Simulation summary

Q: What does RPBE ΔSCF on r2SCAN+rVV10 geometries give for a surface Ru atom (bonded to 9 Ru, and to Br of the adsorbate; 1.2 Å below the adsorbate-free surface's top heavy atom; one of 3 alike) beside intact adsorbed SiBr4 on Ru(0001), with a quarter layer of O in hcp hollows (2×2) (coverage 0.99 per nm²) (remark: its lab check passed, but had no case like this; at best metastable, as a reacted form is lower)?
A: The Ru 3d5/2 BE (vs. E$_{F}$, one-point calibration to experiment) is 279.63 eV and the Ru 3d5/2 binding energy shift relative to the substrate peak is -0.37 eV.